Simulation summary

According to r²SCAN+rVV10, the reaction Te-O + H2O → Te-OH + H-O of one molecule with one Te-O bond in TeO2 in non-crystalline form (once the molecule has reacted with one 2.11 Å bond between the attacked Te (bonded to 4 O) and the leaving O (bonded to 2 Te, bond angle 125°), selected for its low transition state) (remark: a learned potential made the glass; other bonds change too) has a Bader atomic charge Q of the attacked tellurium centre of 2.32 e, a Bader effective charge of the departing O atom of -1.25 e, a q_Bader(O of the molecule) of -1.27 e and a net atomic charge of the transferred H from Bader analysis of 0.66 e.